Computed values

LaSe2 (P21/c), (10-1) surface, ending in La over Se by r2SCAN+rVV10 -> tensile surface stress averaged over directions 0.3 N/m
ZnIn3AsTe4(2-10) surface (P1, No. 1), ZnIn3AsTe3-terminated, with Te beneath, from the bulk band edges by r2SCAN+rVV10 -> ionization potential 5.4 eV